crystal & symmetry & system & theory & theoretical band gap E$_{g}$ [eV] \\
\hline
Mg$_{3}$PAs & Pmm2, No. 25 & +1% biaxial strain in the (001) plane & LDA & 1.01 \\
PtTiSi$_{2}$ & Pmma, No. 51 & - & revPBE & 0.00 \\